BaSrO₂ (R3̄m, No. 166) | r²SCAN | B/G ratio: 1.81 | longitudinal wave velocity: 5.10 km s⁻¹ | transverse sound velocity: 2.88 km s⁻¹ | average speed of sound: 3.20 km s⁻¹ | Debye temperature: 356 K | theoretical minimum κL: 0.84 W/(m K)
Ta₂MoSe₆ (C2/m, No. 12) | r²SCAN+rVV10 (remark: metallic, and in good metals electrons carry most of the heat) | B/G ratio: 1.73 | longitudinal wave velocity: 3.09 km s⁻¹ | transverse sound velocity: 1.76 km s⁻¹ | average speed of sound: 1.96 km s⁻¹ | Debye temperature: 208 K | theoretical minimum κL: 0.47 W/(m K)